[RPBE on rescaled r2SCAN geometries] WC (tungsten carbide) in P-6m2, #187, diffusion of interstitial Ar, stable configuration: substitutional Ar on the C sublattice plus the ejected C atom (remark: not checked against measurements; the small cell strains the interstitial, raising its energy; the small cell strains the saddle, raising its energy): activation barrier for 3D migration neglecting zero-point vibrational energy = 2.77 eV, activation energy for three-dimensional migration including r2SCAN zero-point energy = 2.76 eV
[HSE06 on r2SCAN geometries] amorphous In-Zn oxide (In:Zn = 1:5), Zn atom (bonded to 4 O; to 3 O without the defect; 3.90 Å from the defect) at an O vacancy holding one H (charge +1; as H on metal; the missing O was bonded to 1 In and 3 Zn; nearest metals In at 2.0 Å, Zn at 2.1 Å, Zn at 2.3 Å, Zn at 3.1 Å and Zn at 3.2 Å) (remark: such values missed their lab check; a learned potential made the glass): zinc-67 quadrupolar coupling C_Q = 32.4 MHz
[r2SCAN+rVV10//rev-vdW-DF2] reaction Ti(CH3)2Cp2* → Ti(CH3)2(Cp)* + (Cp)* on Si-terminated C54-TiSi2(111) precovered with 5.5 I per nm², surface cell area 1.82 nm² (remark: the same calculation in rev-vdW-DF2 missed its lab check on clean surfaces' barriers; DFT didn't follow the whole path): TS energy vs. gas-phase reactant = 0.75 eV
[ωB97M-V/C-PCM//B3LYP-D4] aqueous Zr-O scission with the HF/H3O⁺ pair as the etchant (Zr(OH)F2-OZr(OH)3 cluster for ZrO2), 1 M pre-complexed etchant, +3 explicit H2O, new metal-ligand bond forms first (remark: this method missed its lab check; includes the metal's uptake of water; the metal may hold too few waters; forms with a further bridge, which can be much lower, were left out): product-complex free energy at 25 °C, referenced to the free reactants = -218.1 kJ mol⁻¹